Calculations on polar orthorhombic HfO$_{2}$ (space group 29) with a cation-site Ce fraction of 6.25% (biaxially strained (+2%) (111) film, single Hf$_{30}$Ce$_{2}$O$_{64}$ SQS, coherent polarization reversal, O-crossing path through Pbcm (cation planes traversed)) with r²SCAN+rVV10 yield a mean anion displacement relative to the cations of 0.762 Å and an effective charge per anion over the polarization reversal path of -2.05 e.
With PBEsol, we obtain for the Co solute–vacancy exchange jump into a neighboring Rh site of rhodium (Rh) in Fm$\bar{3}$m, no. 225 (jump vector (0, 0.5, 0.5) in fractional coordinates, jump length 2.69 Å) (remark: not checked against measurements) a migration barrier of 1.43 eV.
With HSE06, we obtain for C on O's site next to Si on Hf's site in monoclinic HfO2 in P21/c (charge +3, spin 1/2, on the O site with 3 Hf at a mean 2.08 Å, about C1 symmetry, nucleus: O with 1 C at 1.33 Å and 2 Hf at 2.11 to 2.32 Å, 1.33 Å from the atom with the most spin) an oxygen-17 hyperfine interaction tensor eigenvalue closest to zero of 3.89 MHz, a principal component of A(¹⁷O) with the second-largest magnitude of 5.06 MHz, a principal component of A(¹⁷O) with the largest absolute value of -61.3 MHz and a core contribution to the ¹⁷O Fermi contact term of 16.9 MHz.
Calculations on the gas-phase dissociative electron attachment e⁻ + SnMe(NMe2) → SnMe⁻ + NMe2 with ωB97M-V//ωB97X-D3(BJ) (remark: not checked against measurements) yield an E$_{th}$ (thermochemical, 0 K) of 1.85 eV.